Simulation summary

r2SCAN meta-GGA gives CsRbPdH2 [Cmcm] a hole mass (harmonic mean over directions) of 2.965 m_e, a shear modulus (Hill average) of 6.41 GPa, a Young's modulus (Hill average) of 16.87 GPa, an energy of mixing from Cs2PdH2 and Rb2PdH2 in the I4/mmm structure of 5.559 meV/atom, a Poisson's ratio (Hill average) of 0.316 and a longitudinal speed of sound in a polycrystal of 2.363 km/s.
r2SCAN meta-GGA gives HgCdGeTe4 [C2, No. 5] a hole mass (harmonic mean over directions) of 0.238 m_e and an energy of mixing from Hg2GeTe4 and Cd2GeTe4 in the I-42m structure of 1.239 meV/atom.
rMS-RPBEl predicts that Li2B2Se3S [C2] has a hole mass (harmonic mean over directions) of 0.438 m_e and an energy of mixing from LiBSe2 and LiBS2 in the I-42d structure of 2.529 meV/atom.
DFT (PBEsol) predicts that BiHgZn2I3 [Pm, No. 6] has a hole mass (harmonic mean over directions) of 0.109 m_e.
PBEsol+D3(BJ) gives InBi3Se6 [Cmc21, No. 36] a hole mass (harmonic mean over directions) of 0.442 m_e.
TM gives CsRb2Ag3P2 [R-3m] a hole mass (harmonic mean over directions) of 0.544 m_e.
rVV10 gives a sheet of LiH2N [C2/c] (2 layers) a hole mass (harmonic mean over directions) of 0.968 m_e.
r2SCAN meta-GGA gives La4Sr2BaO9 [R3, No. 146] (remark: doubtful) a hole mass (harmonic mean over directions) of 1.915 m_e.
vdW-DF3-opt1 gives Ca2CdAsBi [Cmc21] (remark: doubtful: the gap is so narrow that the bands may be inverted) a hole mass (harmonic mean over directions) of 0.163 m_e.
HSE06 hybrid DFT gives a 2D sheet of CrLiBr4 [P2/m, No. 10] (1-layer-thick film) a hole mass (harmonic mean over directions) of 0.849 m_e and a largest spin moment on one atom of 3.028 μB.
r²SCAN+D4 predicts that MgSr3C8 [Cm, No. 8] (remark: doubtful) has a hole mass (harmonic mean over directions) of 7.380 m_e.
SG4 predicts that Cu2PbO2 [I41/amd, No. 141] (remark: doubtful) has a hole mass (harmonic mean over directions) of 0.914 m_e.